DFT results

Formula & Space group & Case & Functional & Remark & Lowest ω_opt(Γ) (< 0 if imaginary) [1/cm] \\
\hline
Cs₃HO₄S & P-43m & on the lattice of Cs3SO4F & DFT-r2SCAN & - & -37.74 \\
Hf2WTiSi4 & Pmm2 & - & MACE-MPA-0 (machine-learned potential) & doubtful: it relaxed to a cell whose proportions differ from the given one's by over 8% & 57.71 \\